DFT results

crystal; system; method; remark; result
(110) surface of molybdenum with a 2×1 superstructure of oxygen in threefold hollows at half-monolayer coverage; "C atom (in C4H10Ga; bonded to 2 H, C and Ga; one of 2 alike) of reacted GaEt3 (split into C4H10Ga (on O) and C2H5 (on Mo)), at a coverage of 0.89/nm²"; r2SCAN ΔSCF on r2SCAN+rVV10 geometries; "not checked against measurements; other products may be lower"; "core-level C 1s binding-energy shift (relative to C bonded to 2 H, C and Ga in gaseous GaEt3, after adding the adsorbate-free surface's work function) -0.39 eV; initial-state part of the C 1s shift (relative to C bonded to 2 H, C and Ga in gaseous GaEt3, after adding the adsorbate-free surface's work function) 1.32 eV; final-state (screening) part of the C 1s shift (relative to C bonded to 2 H, C and Ga in gaseous GaEt3, after adding the adsorbate-free surface's work function) -1.71 eV"
clean NiSi(010) surface (indexed in Pnma with b as the shortest axis); "C atom (in CH3; bonded to 3 H, and to Si of the surface) of reacted AlMeCl2 (split into AlCl2 (on Ni and Si) and CH3 (on Si)), at a coverage of 0.89/nm²"; r2SCAN ΔSCF on r2SCAN+rVV10 geometries; "not checked against measurements; the thin slab distorts; the surface is metastable, as it has a lower form; other products may be lower"; "core-level C 1s binding-energy shift (relative to C bonded to 3 H and Al in gaseous AlMeCl2, after adding the adsorbate-free surface's work function) -2.45 eV; initial-state part of the C 1s shift (relative to C bonded to 3 H and Al in gaseous AlMeCl2, after adding the adsorbate-free surface's work function) 0.06 eV; final-state (screening) part of the C 1s shift (relative to C bonded to 3 H and Al in gaseous AlMeCl2, after adding the adsorbate-free surface's work function) -2.51 eV"
bare Cu(111); "C atom (bonded to N and 2 C; C-N 1.37 Å, C-C 1.40 to 1.41 Å) of intact adsorbed benzotriazole, coverage 1.14 per nm²"; RPBE ΔSCF on r2SCAN+rVV10 geometries; not checked against measurements; core-level C 1s binding-energy shift (relative to C bonded to N and 2 C in gaseous benzotriazole, 1.38, 1.40 and 1.41 Å from its heavy neighbours, after adding the adsorbate-free surface's work function) -0.73 eV
hydroxylated monoclinic HfO2(-111) surface (2.3 terminal OH/nm², 2.3 bridging OH/nm²); "C atom (bonded to 3 C and Ru; one of 2 alike) of intact adsorbed tricarbonyl(2,3-dimethylbutadiene)ruthenium, at a coverage of 0.76/nm²"; r2SCAN ΔSCF on r2SCAN+rVV10 geometries; not checked against measurements; "core-level C 1s binding-energy shift (relative to C bonded to 3 C and Ru in gaseous Ru(dmbd)(CO)3) -0.13 eV; initial-state part of the C 1s shift (relative to C bonded to 3 C and Ru in gaseous Ru(dmbd)(CO)3) 0.72 eV; final-state (screening) part of the C 1s shift (relative to C bonded to 3 C and Ru in gaseous Ru(dmbd)(CO)3) -0.85 eV"
α-quartz SiO2(0001) with 9.7 geminal silanols per nm²; "C atom (in C3H9Si; bonded to 3 H and Si; one of 3 alike) of the adsorbed product of the step O-H* + SiMe3(NMe2) → O-SiMe3* + HNMe2, coverage 0.70 per nm²"; HSE06 ΔSCF on r2SCAN+rVV10 geometries; "not checked against measurements; the product may have lower forms"; ΔBE(C 1s) vs. C bonded to 3 H and 1 Si in Me3SiNMe2(g) -0.06 eV
bare (001) surface of C54-TiSi2; "C atom (bonded to 3 H and Si, and to Ti of the surface; one of 2 alike) of intact adsorbed SiMe3(NHSiMe3), at a coverage of 0.64/nm²"; PBEsol ΔSCF on r2SCAN+rVV10 geometries; "not checked against measurements; the thin slab distorts; the surface is metastable, as it has a lower form; a bond of the surface opens"; core-level C 1s binding-energy shift (relative to C bonded to 3 H and Si in gaseous SiMe3(NHSiMe3), after adding the adsorbate-free surface's work function) -1.23 eV
4H-SiC; (Si_C–H_i) defect complex, 4H polytype, charge +1, on the C site with 4 Si at 1.89 Å, atom: C with 4 Si at 1.85 to 1.90 Å, 3.1 Å from the defect; HSE06 ΔSCF on r2SCAN geometries; such values missed their lab check; "C 1s binding energy shift with respect to the corresponding site in the pristine bulk 0.43 eV; C 1s core-level shift with respect to the site-averaged pristine bulk value 0.45 eV"
bare α-Al2O3(0001); "C atom (bonded to 3 C and Ru; one of 2 alike) of intact adsorbed Ru(EtCp)2, coverage 0.73 per nm²"; HSE06 ΔSCF on r2SCAN+rVV10 geometries; not checked against measurements; core-level C 1s binding-energy shift (relative to C bonded to 3 C and Ru in gaseous Ru(EtCp)2) 0.38 eV
bare Ir(111); "C atom (in C6H18N3Si; bonded to 3 H and N; C-N 1.48 Å; one of 5 alike) of reacted SiH(NMe2)3 (split into C6H18N3Si (on Ir) and H (on Ir)), coverage 0.98 per nm²"; PBEsol ΔSCF on r2SCAN+rVV10 geometries; "not checked against measurements; other products may be lower"; C 1s core-electron binding energy shift (ΔCEBE) from C attached to 3 H and one N in gaseous (Me2N)3SiH, with the substrate's pre-adsorption work function φ added -0.15 eV
2×1-reconstructed Si(100) slab with both atoms of every dimer singly H-terminated; "C atom (in C4H12NSi; bonded to 2 H, N and C; one of 2 alike) of the adsorbed product of the step Si-H* + SiH2(NEt2)2 → Si-SiH2(NEt2)* + HNEt2, at a coverage of 0.85/nm²"; PBEsol ΔSCF on r2SCAN+rVV10 geometries; "not checked against measurements; the product may have lower forms"; core-level C 1s binding-energy shift (relative to C bonded to 2 H, N and C in gaseous SiH2(NEt2)2) -0.69 eV
adsorbate-free Ru (0001) facet; C atom (bonded to 3 H and C) of intact adsorbed EtI, at a coverage of 0.99/nm²; PBEsol ΔSCF on r2SCAN+rVV10 geometries; "not checked against measurements; at best metastable, as a reacted form is lower"; core-level C 1s binding-energy shift (relative to C bonded to 3 H and C in gaseous EtI, after adding the adsorbate-free surface's work function) -1.20 eV
adsorbate-free W (110) facet; "C atom (bonded to H, N and C, and to W of the surface; one of 2 alike) of intact adsorbed imidazole, at a coverage of 0.88/nm²"; r2SCAN ΔSCF on r2SCAN+rVV10 geometries; not checked against measurements; "core-level C 1s binding-energy shift (relative to C bonded to H, C and N in gaseous imidazole, 1.37 and 1.37 Å from its heavy neighbours, after adding the adsorbate-free surface's work function) -1.26 eV; initial-state part of the C 1s shift (relative to C bonded to H, C and N in gaseous imidazole, 1.37 and 1.37 Å from its heavy neighbours, after adding the adsorbate-free surface's work function) 2.11 eV; final-state (screening) part of the C 1s shift (relative to C bonded to H, C and N in gaseous imidazole, 1.37 and 1.37 Å from its heavy neighbours, after adding the adsorbate-free surface's work function) -3.37 eV"